Calculated properties

Crystal  Space group  Theory  Electronic permittivity by r2SCAN  experiment
rhombohedral Si<sub>2</sub>AsH<sub>4</sub>  R-3  DFT-r2SCAN  2.16  -
monoclinic Bi<sub>3</sub>Ba<sub>8</sub>SbSe<sub>2</sub>  C2  DFT-r2SCAN  8.42  -
orthorhombic ScBaLiS<sub>3</sub>  Cmcm  DFT-r2SCAN  5.68  -
orthorhombic Al<sub>2</sub>GaBeGeN<sub>5</sub>  C222<sub>1</sub>  DFT-r2SCAN  4.73  -
monoclinic In<sub>3</sub>YS<sub>6</sub>  P2<sub>1</sub>/m  DFT-r2SCAN  7.60  -
KGaH3  P21/c  DFT-r2SCAN  2.97  -
Rb(As4O6)(BF4)  F-43m  DFT-r2SCAN  2.47  -
trigonal WV<sub>2</sub>O<sub>8</sub>  P-3m1  DFT-r2SCAN  5.29  -
tetragonal NaLuW<sub>2</sub>O<sub>8</sub> (NaLuW)  I-4  DFT-r2SCAN  3.87  -
cubic NbZrBaRbO<sub>6</sub>  F-43m  DFT-r2SCAN  4.93  -
monoclinic Bi<sub>3</sub>Ba<sub>8</sub>AsSe<sub>2</sub>  P2<sub>1</sub>/m  DFT-r2SCAN  8.38  -
CsRbBa2Zr2Nb2O12  P-4m2  DFT-r2SCAN  5.04  -
monoclinic digallium trisulfide  -  DFT-r2SCAN  5.45  Ga2S3 (γ, F-43m): electronic permittivity = 5.8 (298 K, infrared reflectivity)
strontium hexaaluminate (SrAl<sub>12</sub>O<sub>19</sub>)  -  DFT-r2SCAN  3.09  -
orthorhombic ScBa<sub>3</sub>Sb<sub>3</sub>  Cmce  DFT-r2SCAN  8.30  -
Sr7Zr(BO3)6  R-3  DFT-r2SCAN  3.00  -
monoclinic Li<sub>3</sub>Sb<sub>2</sub>P<sub>3</sub>O<sub>12</sub>  P2<sub>1</sub>/c  DFT-r2SCAN  3.02  -
orthorhombic HfAgCsSe<sub>2</sub>S  Pnma  DFT-r2SCAN  6.21  -
trigonal MoSeS (molybdenum sulfoselenide)  P-3m1  DFT-r2SCAN  12.39  -
Si3C3H4  C2221  DFT-r2SCAN  4.03  -
tetragonal ordered AlSb<sub>0.5</sub>As<sub>0.5</sub>  I-42d  DFT-r2SCAN  9.37  -
rhombohedral Ir<sub>2</sub>RuTi<sub>2</sub>Ge<sub>2</sub>  R3m  DFT-r2SCAN  23.73  -
Al3NbO4(PO4)2  P-1  DFT-r2SCAN  3.02  -
orthorhombic GaMg<sub>2</sub>AgSe<sub>4</sub>  Pmn2<sub>1</sub>  DFT-r2SCAN  5.42  -
rhombohedral MgSr<sub>4</sub>Te<sub>5</sub>  R-3m  DFT-r2SCAN  5.78  -
orthorhombic ZnUO<sub>4</sub> (zinc monouranate)  Pbcn  DFT-r2SCAN  5.58  -
monoclinic BiCa<sub>4</sub>I<sub>5</sub>  C2/m  DFT-r2SCAN  4.51  -
hexagonal CuNaS  P6<sub>3</sub>/mmc  DFT-r2SCAN  6.30  -
monoclinic Mg<sub>3</sub>Se<sub>2</sub>S  C2  DFT-r2SCAN  4.10  -
orthorhombic PtRbCs<sub>3</sub>Te  Pmc2<sub>1</sub>  DFT-r2SCAN  4.56  -
Ba2MgH6  P-3m1  DFT-r2SCAN  4.45  -
tetragonal SnIr<sub>2</sub>Ti<sub>2</sub>Te  I-42d  DFT-r2SCAN  17.05  -